DyMo4Tc2Se8 [P-1, no. 2], (10-1) surface plane | the study of adsorption in HSE06 (starting from r2SCAN's structures) | adsorption energy of H by HSE06: -0.42 eV